First-principles data

formula	system	method	remark	isotropic component of the boron-11 hyperfine interaction [MHz]	axial part b of the boron-11 hyperfine tensor (where A∥ = a + 2b) [MHz]
h-boron nitride	B_N–B_N pair, at the measured lattice, charge -1, spin 1/2, about Cs symmetry, nucleus: B with 3 N at 1.45 to 1.47 Å, 3.1 Å from the atom with the most spin, mean of 2 alike	HSE	in a test radical the isotropic part was over 25% off the all-electron value	0.63	0.83